DFT results

* Cu [Fm-3m], Co_Cu–Ti_Cu defect pair, 108-site supercell: PBEsol on rescaled r2SCAN geometries (remark: not checked against measurements; the functionals find different magnetic states; only an order of magnitude, with no vibrational entropy) base-10 logarithm of the mass-action constant for pair formation at 100 °C (dilute solution, concentrations per host atom) 7.3, base-10 logarithm of the mass-action constant for pair formation at 400 °C (dilute solution, concentrations per host atom) 4.5
* Ru [P6<sub>3</sub>/mmc], Al_Ru–P_Ru defect pair, 96-site supercell: RPBE on rescaled r2SCAN geometries (remark: not checked against measurements; the interaction reaches far, so further shells and periodic images may matter; only an order of magnitude, with no vibrational entropy) base-10 logarithm of the mass-action constant for pair formation at 100 °C (dilute solution, concentrations per host atom) 2.8, base-10 logarithm of the mass-action constant for pair formation at 400 °C (dilute solution, concentrations per host atom) 2.1